DFT results

Compound; Space group; Case; Method; Remark; Result
AgPd₄Sn; -; (100) film, film thickness ~8 Å, plane indexed on the ordered lattice; GGA-PBEsol; -; "a 3.891 angstrom; length of lattice vector b 5.729 angstrom; average nearest-neighbor distance 2.717 angstrom; distance between the outermost atomic planes 6.807 angstrom"
GeSi₁₁; R3; Sn incorporated on the Ge sublattice, sublattice concentration 1/4; r²SCAN; -; "a 6.679 angstrom; c 19.14 angstrom; mean distance between the dopant and its 4 nearest neighbours 2.541 angstrom; relative change in mean atomic volume 0.998 %"
ordered CaMg₁.₅Zn₀.₅; R3̄m; -; r²SCAN; -; "a 6.061 angstrom; c 14.64 angstrom"
Se₂TaTe₂W; P3m1; Cl incorporated on the Se sublattice (site 2 of 4), sublattice concentration 1/12; r²SCAN+rVV10; -; "a 3.482 angstrom; c 27.23 angstrom; mean distance between the dopant and its 3 nearest neighbours 2.574 angstrom; relative change in mean atomic volume -0.457 %"
chalcopyrite copper aluminium disulphide; I4̄2d; Ti incorporated on the Al sublattice, sublattice concentration 1/8; r²SCAN; -; "a 5.291 angstrom; c 10.59 angstrom; mean distance between the dopant and its 4 nearest neighbours 2.361 angstrom; relative change in mean atomic volume 0.867 %"
Sc₅Si₃; P6₃/mcm; W incorporated on the Sc sublattice (15-fold site), sublattice concentration 1/30; r²SCAN; -; "a 7.864 angstrom; c 5.779 angstrom; mean distance between the dopant and its 15 nearest neighbours 3.151 angstrom; relative change in mean atomic volume -1.583 %"
Sb₆Y₅Zr; C2/m; -; r²SCAN; -; "a 7.519 angstrom; length of lattice vector b 13.02 angstrom; c 7.513 angstrom"
silver bismuth ditelluride; R3̄m; -; r²SCAN; -; "a 4.407 angstrom; c 21.12 angstrom"
CoNi₄Pd₂; R3m; -; GGA-PBEsol; -; "a 2.575 angstrom; c 43.14 angstrom"
Bi₅S₄SbTe₅; P3m1; As incorporated on the S sublattice (site 1 of 4), sublattice concentration 1/12; rVV10; -; "a 4.292 angstrom; c 29.46 angstrom; mean distance between the dopant and its 3 nearest neighbours 2.905 angstrom; relative change in mean atomic volume -0.389 %"
Co₆Ir; P6̄m2; Pd incorporated on the Co sublattice (site 4 of 7), 8.33% Pd-doped; GGA-PBEsol; -; "a 2.561 angstrom; c 28.25 angstrom; mean distance between the dopant and its 12 nearest neighbours 2.643 angstrom; relative change in mean atomic volume 2.843 %"
HfPd₆Sc; P6₃/mmc; Mn incorporated on the Sc sublattice, sublattice concentration 1/4; r²SCAN; -; "a 5.617 angstrom; c 9.175 angstrom; mean distance between the dopant and its 12 nearest neighbours 2.802 angstrom; relative change in mean atomic volume -0.558 %"
YCu3Al2; P6/mmm; -; r²SCAN; -; "a 5.252 angstrom; c 3.945 angstrom"
CoRh₂W; Ama2; -; GGA-PBEsol; -; "a 4.251 angstrom; length of lattice vector b 9.232 angstrom; c 5.332 angstrom"
Mo₃Se₅Te₃W; Pm; -; r²SCAN+rVV10; -; "a 5.868 angstrom; length of lattice vector b 3.392 angstrom; c 13.54 angstrom"
CuIrMo₆; Pm3̄; Pt incorporated on the Cu sublattice, sublattice concentration 1/4; r²SCAN; -; "a 4.941 angstrom; mean distance between the dopant and its 12 nearest neighbours 2.808 angstrom; relative change in mean atomic volume 0.713 %"
Mn2FeGa; F-43m; -; GGA-PBEsol; doubtful; "a 5.670 angstrom; mass density 8.578 g/cm^3; average nearest-neighbor distance 2.455 angstrom; shortest nearest-neighbor distance 2.455 angstrom"
BeCu2SnTe4; I-4; Ni substituting for Cu (site 1 of 2), 1 in 8; r²SCAN; -; "a 6.037 angstrom; c 11.84 angstrom; mean distance between the dopant and its 4 nearest neighbours 2.545 angstrom; relative change in mean atomic volume -0.322 %"
Sr2SiS4; Ama2; -; HSE06; -; "a 9.793 angstrom; length of lattice vector b 10.23 angstrom; c 7.111 angstrom"
Al₂Cu₂HfPd₂Zr; P4̄m2; Ga incorporated on the Al sublattice (site 1 of 2), sublattice concentration 1/8; r²SCAN; -; "a 4.453 angstrom; c 6.315 angstrom; mean distance between the dopant and its 8 nearest neighbours 2.747 angstrom; relative change in mean atomic volume -0.085 %"
Al₃Pt₂; P3̄m1; Bi incorporated on the Pt sublattice, sublattice concentration 1/12; r²SCAN; -; "a 4.269 angstrom; c 5.249 angstrom; mean distance between the dopant and its 11 nearest neighbours 2.975 angstrom; relative change in mean atomic volume 3.976 %"
NiAs-type CuSn; -; Sb incorporated on the Sn sublattice, sublattice concentration 1/16; r²SCAN; -; "a 4.141 angstrom; c 5.027 angstrom; mean distance between the dopant and its 6 nearest neighbours 2.690 angstrom; relative change in mean atomic volume 0.210 %"
AsNb₆P₇Ta₂; Amm2; -; r²SCAN; -; "a 3.349 angstrom; length of lattice vector b 6.689 angstrom"
ordered Cd₀.₇₅Hg₀.₂₅Te; I4̄2m; Al incorporated on the Cd sublattice (site 2 of 2), sublattice concentration 1/15; r²SCAN; -; "a 6.554 angstrom; c 13.15 angstrom; mean distance between the dopant and its 4 nearest neighbours 2.662 angstrom; relative change in mean atomic volume -0.012 %"